[HSE06 on r²SCAN geometries] amorphous InGaZnO4, Ga atom (bonded to 4 O; 3.73 Å from the defect) at an O vacancy holding one H (charge -1; as H on metal; the missing O was bonded to 3 In and 1 Ga; nearest metals Ga at 2.0 Å, Ga at 2.2 Å, In at 2.3 Å, In at 2.3 Å and In at 2.9 Å) (remark: such values missed their lab check; a learned potential made the glass; metals trap two of the electrons, and in HSE06 such forms are almost never as stable as charge +1; includes a lasting rearrangement of the glass): quadrupole coupling C_Q of ⁷¹Ga = 16.7 MHz
[HISS] F on O's site in amorphous In-Zn oxide (In:Zn = 1:5), at an O site originally bonded to Zn at 1.93 Å, Zn at 1.99 Å, Zn at 2.04 Å, Zn at 2.07 Å, Fermi level at the conduction band minimum, against ½F2 and ½O2 (remark: a learned potential made the glass; not checked against measurements; one site in one model; in a larger cell the conduction band may take its electrons): formation energy (charge -1) = 1.05 eV
[RPBE on r²SCAN geometries] Ta-site Pd in amorphous Ta50Si20N30, mean across local environments, one per site (remark: not checked against measurements; a learned potential made the glass; sites were chosen for an easy hop of the host's atom): binding energy to a neighbouring Ta vacancy (positive if they attract) = 0.16 eV, barrier to hop into a neighbouring Ta vacancy = 0.50 eV, activation energy of the vacancy hop relative to Ta's own (barrier difference less binding) = -1.27 eV
[r²SCAN] amorphous indium gallium zinc oxide with an atomic ratio of In:Ga:Zn = 1:1:4, Zn atom (with a share of the trapped electrons; neighbours O at 2.04, 2.07 and 2.11 Å; nearest metal Zn at 2.67 Å; 1.57 Å from the defect) at an O vacancy holding one H (charge -1; as H on metal; the missing O was bonded to 1 Ga and 2 Zn; nearest metals Zn at 1.6 Å, Zn at 1.7 Å, Zn at 2.1 Å, Zn at 2.2 Å and Zn at 3.3 Å) (remark: a learned potential made the glass; it may ionize in a larger cell; metals trap two of the electrons, and in HSE06 such forms are almost never as stable as charge +1; includes a lasting rearrangement of the glass): gain of s electrons in the atom's sphere (relative to the same atom without the defect) = 0.07
[rev-vdW-DF2] a 4-atom In cluster on bare α-Al2O3(0001), lowest form found, unreacted with the surface (remark: the same calculation in r2SCAN+rVV10 missed its lab check; the flat form isn't level): binding energy per atom against isolated adatoms (positive if bound) = 0.45 eV, energy to detach one atom as an isolated adatom = 1.00 eV, binding energy per atom against free atoms (positive if bound) = 2.03 eV, energy to split into adsorbed clusters of 2 and 2 atoms = 0.37 eV
[r²SCAN] Ga2O3 in the amorphous state, Ga atom (bonded to 5 O; 3.92 Å from the defect) at an O vacancy (charge 0; the missing O was bonded to 4 Ga; nearest metals Ga at 1.5 Å, Ga at 1.8 Å, Ga at 2.3 Å, Ga at 2.3 Å and Ga at 3.4 Å) (remark: such values missed their lab check; a learned potential made the glass): quadrupole coupling C_Q of ⁷¹Ga = 17.3 MHz, field-gradient asymmetry η = 0.71
[ωB97M-V//ωB97X-D3(BJ)] gas-phase dissociative ionization e⁻ + LaEtCl2 → LaCl2 + C2H5⁺ + 2 e⁻ (remark: not checked against measurements): thermochemical threshold energy at 0 K = 10.80 eV
[LDA] polar orthorhombic (Pca21) HfO2 with Al on 6.25% of the cation sites and compensating vacancies on 1.56% of the O sites, (111) film at -1% biaxial strain, one quasi-random Hf30Al2O63 cell, uniform polarization reversal through the tetragonal structure (remark: not checked against measurements; the tetragonal structure is distorted): switching barrier = 50.2 meV per formula unit, energy of the reversed state relative to the start, with the dopants left in place = 34.6 meV per formula unit, spontaneous polarization (half the charge switched along c) = 48.9 μC/cm²
[rev-vdW-DF2 on r²SCAN+rVV10 geometries] hydrogenated amorphous silicon carbonitride (a-SiCN:H, 39 at.% H, Si36N22C28H54 cell), one Kr atom (remark: not checked against measurements; the glass is a bond-switching model): solution energy at the lowest site (from the free gas, negative if bound, median over 5 cells) = -0.23 eV
[RPBE//r²SCAN+rVV10] fluorinated rutile SnO2(110) (4.7 terminal F/nm², 4.7 bridging F/nm²) after replacement of 2.3 O/nm² with 2 F each, 1.29 nm² supercell (remark: a rebuilt layer, which a real surface needn't reach; sensitive to the slab's thickness): shift of the vacuum level from the unmodified surface (against the potential deep in the slab) = 0.34 eV
[harmonic transition-state theory on optB88-vdW//rev-vdW-DF2] elementary step MoO2I2* + * → MoO2I* + I* on Mo(110) (remark: the same calculation in rev-vdW-DF2 missed its lab check on barriers; a bond is so stretched that an adsorbate may be little more than its pieces; it probably has a faster way to split): log10 of the backward rate constant in s⁻¹ (300 °C, per site at unit coverages) = 6.7
[HSE06] H substituting for Se in free-standing monolayer 1T-ZrSe2 (remark: depends on the cell's size; not checked against measurements): formation energy when neutral (from H2 gas and solid Se) = 2.30 eV
[r²SCAN] Zr at the Σ5 (001) twist grain boundary in fcc Rh, energetically preferred site, 0.72 nm² of boundary area per solute atom: shortest Zr-Rh distance from the solute = 2.76 Å, Bader charge of the Zr solute = 1.76 e, Voronoi volume of the Zr solute = 15.9 Å³
[HSE06 ΔSCF] model 3 of a 4H-SiC slab with SiO2-covered polar surfaces, Si atom (bonded to 4 C at 1.78 to 1.93 Å; 1.8 Å from the defect's centre; 1.3 Å into the 4H-SiC from the interface at the C face (000-1) of 4H-SiC) at a C dangling bond (backed by three Si) (charge -1; 0.8 Å into the 4H-SiC from the interface at the C face (000-1) of 4H-SiC) in a stack (remark: atoms' shifts narrowly missed their lab check; one small model of the interface; the frozen core made Si's shifts 12% too large in test molecules): core-level Si 2p binding-energy shift (relative to the mean line inside the 4H-SiC without the defect) = -1.18 eV
[HSE06-D3(BJ)//r²SCAN+rVV10] otherwise H-covered Si(001)-2×1, reaction SiH3* + H* → SiH2* + H2(g) (elimination from an adsorbed fragment; the group's H leaves with the other site's H) at the two atoms of one dimer (Ge-SiH3 and Ge-H), 2.36 nm² cell (remark: not checked against measurements): reaction energy (to the separated products, at the best site found) = 1.27 eV
[HSE06-D3(BJ)//r²SCAN+rVV10] model native oxide of Cu: Cu2O(100), bridging OH coverage 5.6 per nm², reaction Si(nPr)(OMe)3 → Si(nPr)(OMe)2* + OMe* (Si(nPr)(OMe)3 = trimethoxy(propyl)silane), surface cell area 1.43 nm² (remark: not checked against measurements; a product has no bond to the surface, and might desorb): reaction energy (from the separated reactants to the adsorbed products, with the surface annealed) = -1.29 eV
[r²SCAN+rVV10] bare W(110), reaction HfCp2Me2 → Hf(C5H5)2Me* + Me* (HfCp2Me2 = bis(cyclopentadienyl)dimethylhafnium) at a full inhibitor layer of butanal (bound by butanal → C4H7O* + ½ H2; 4.0 per nm²), 1.48 nm² cell (remark: not checked against measurements; other bonds change too; the inhibitors move aside, over an unknown barrier; the top may be a constrained point on the way into the layer): transition-state energy (relative to the separated reactants) = -0.29 eV, shift of the transition-state energy by the inhibitor (inhibited less uninhibited surface, each at its best site) = 2.11 eV
[TASK on r²SCAN+rVV10 geometries] zero-bias (short-circuit) wurtzite AlN(0001) capacitor with two SrO-terminated SrIrO3(001) contacts, 8 cation layers thick, cubic perovskite SrIrO3 strained to match the film, single domain with abrupt interfaces (remark: the same calculation in HSE06 missed its lab check; an electrode reconstructed; carriers spilled into the film in r2SCAN+rVV10, so barriers and fields reflect a pinned band edge, not the interface): electron barrier (interface that the polarization points away from) = 6.14 eV, electron barrier (interface that the polarization points toward) = 2.79 eV, hole barrier (interface that the polarization points away from) = -0.23 eV, hole barrier (interface that the polarization points toward) = 3.12 eV
[ωB97M-V without VV10//ωB97X-D3(BJ)] gaseous ZnMe(OSiH3), name: methyl(siloxo)zinc (remark: not checked against measurements): mean static electronic polarizability = 9.96 Å³
[DD-PBE0 on HSE06 geometries] monoclinic hafnia [P21/c], complex of a C dopant on an O site and a C dopant on an O site, charge -1, spin 1/2, on the O site with 4 Hf at a mean 2.20 Å and the O site with 3 Hf at a mean 2.08 Å, about C1 symmetry, nucleus: C with 1 C at 1.47 Å and 3 Hf at 2.14 to 2.23 Å, part of the defect and with the most spin: isotropic ¹³C hyperfine coupling a = 23.8 MHz, axial ¹³C hyperfine coupling b (A∥ = a + 2b) = 32.9 MHz, net spin on the atom (in its Voronoi cell) = 0.404 electrons
[scalar-relativistic LDA] isolated Cu⁰–As⁰ atom pair, pair energy minus the sum of the isolated-atom energies, lowest state found (remark: not checked against measurements): interaction energy (0.25 Å apart) = 9776.7 eV, interaction energy (0.3 Å apart) = 6433.2 eV, interaction energy (0.35 Å apart) = 4280.6 eV, interaction energy (0.4 Å apart) = 2905.3 eV, interaction energy (0.45 Å apart) = 2051.3 eV, interaction energy (0.5 Å apart) = 1496.4 eV
[r²SCAN+rVV10//rev-vdW-DF2] MoBr3 on tetragonal MoSi2(112) with Si termination (remark: the same calculation in rev-vdW-DF2 missed its lab check on binding energies): harmonic free energy of adsorption at 10 Pa (200 °C) = -3.59 eV, harmonic free energy of adsorption at 10 Pa (300 °C) = -3.29 eV, harmonic free energy of adsorption at 10 Pa (400 °C) = -3.00 eV
[r²SCAN+rVV10] Co(0001) with an adatom, reaction Co(acac)* → Co(acac)(g) at the added Co atom (originally bonded to 3 Co), 1.31 nm² cell (remark: not checked against measurements; a state may be metastable): desorption energy of the etch product = 3.97 eV
[PBE0-D3(BJ)] gas-phase reaction GeF4(C2H4) → GeF4 + C2H4 (remark: not checked against measurements; a ligand is only loosely held): bond dissociation enthalpy at 298 K = 8.8 kJ/mol, reaction entropy at 298 K and 1 bar = 100 J/(mol K)
[HSE06] Ru adatom on free-standing monolayer h-BN (remark: such sites, shapes and spins missed their lab check): net spin moment (charge +1) = 3 μB, distance from the Ru atom to its nearest neighbour, N (charge +1) = 2.41 Å, Bader charge of the Ru atom (charge +1) = 0.71 e, net spin moment (charge 0) = 2 μB, distance from the Ru atom to its nearest neighbour, B (charge 0) = 2.30 Å, Bader charge of the Ru atom (charge 0) = 0.22 e
[r²SCAN] β-silicon nitride [P63/m], Mg dopant on a Si site, charge-neutral, N↑ − N↓ = 2 (remark: the force constants are rough; sensitive to a small gap between the defect's levels): on-site force constant of Mg (softest direction) = 13.2 eV/Å², on-site force constant of Mg (intermediate direction) = 16.9 eV/Å², on-site force constant of Mg (stiffest direction) = 21.2 eV/Å²
[transition-state theory on ωB97M(2)//PBE0-D3(BJ)] gas-phase reaction Te(tBu)2 + NH3 → Te(tBu)(NH2) + isobutane (remark: not checked against measurements; the barrier from the reactants' complex may be much higher): log10 of the rate per molecule in s⁻¹ under 100 Pa of the co-reactant (200 °C) = -24.6, log10 of the rate per molecule in s⁻¹ under 100 Pa of the co-reactant (300 °C) = -19.8, log10 of the rate per molecule in s⁻¹ under 100 Pa of the co-reactant (400 °C) = -16.5
[PBE0-D3(BJ)] gas-phase reaction SiCl3Br → SiCl3 + Br: Si-Br distance to the leaving ligand in the reactant = 2.184 Å, total Wiberg-Mayer bond order to the leaving ligand = 0.94, relaxed force constant of the bond that breaks = 249 N/m, Bader charge on the leaving ligand in the reactant = -0.67 e, electronic dissociation energy to unrelaxed fragments = 389 kJ/mol
[PBE0-D3(BJ)//ωB97X-D3(BJ)] the gas-phase dissociative electron attachment e⁻ + CoI(CO)2 → Co(CO)2 + I⁻ (remark: not checked against measurements; the double hybrid and the other functionals disagree): thermochemical threshold energy at 0 K = -0.15 eV
[HSE06 + Boltzmann transport with a constant relaxation time] B33 ZrNi [Cmcm], r2SCAN structure, axes a < c < b (remark: the same calculation in r2SCAN missed its lab check on Hall coefficients for a constant mean free path; the lattice has imaginary phonons at 295 K in one or more functionals; a component's sign depends on the scattering that is assumed): ordinary weak-field Hall coefficient at 295 K (negative if electron-like) (field along a) = -5.04 ×10⁻¹⁰ m³/C, ordinary weak-field Hall coefficient at 295 K (negative if electron-like) (field along b) = -0.365 ×10⁻¹⁰ m³/C, ordinary weak-field Hall coefficient at 295 K (negative if electron-like) (field along c) = -3.22 ×10⁻¹⁰ m³/C, ordinary weak-field Hall coefficient at 295 K (negative if electron-like) (averaged over directions) = -2.88 ×10⁻¹⁰ m³/C
[rev-vdW-DF2] solid Cu(C7H11N2)(C5H12Si) (C7H11N2 has SMILES CC([NH-])=CC1=NCCC1, C5H12Si has SMILES C=C[Si](C)(C)C), molecular crystal, space group P21/c, 4 formula units per primitive cell: density = 1.348 g/cm³, lattice constant along the unique axis = 5.680 Å, lowest optical phonon wavenumber at Γ = 22 cm-1
[ωB97M-V/C-PCM//B3LYP-D4] Al-O bond-breaking reaction in wet etching of Al silicate by aqueous HBr (cluster model Al(OH)2(H2O)-OSi(OH)3), 1 M pre-complexed etchant, +3 explicit H2O, new metal-ligand bond forms first (remark: this method missed its lab check; the change with temperature is unreliable; the metal has fewer neighbors than in many solids, so may react far more easily than its film; the metal may hold too few waters; ωB97M-V's barriers on metals are below measured ones; forms with a further bridge, which can be much lower, were left out): log10 of the Eyring rate per bond in s⁻¹ (80 °C, 1 mol/L of preassociated etchant) = 5.3